| Crystal | Case | Functional | Remark | Quadrupole coupling C_Q of ⁷¹Ga [MHz] | Field-gradient asymmetry η |
|---|---|---|---|---|---|
| a-InGaZnO₄ obtained at a quenching rate of 270 K ps⁻¹ | Ga atom (neighbours O at 1.83, 1.86 and 1.93 Å; H at 1.59 Å; nearest metal Ga at 3.12 Å; 1.59 Å from the defect) at an O vacancy holding one H (charge +1; as H on metal; the missing O was bonded to 2 In, 1 Ga and 1 Zn; nearest metals Ga at 1.8 Å, Zn at 2.2 Å, In at 2.6 Å, In at 2.8 Å and Ga at 3.3 Å) | HSE06 on r2SCAN geometries | such values missed their lab check; a learned potential made the glass | 19.7 | 0.30 |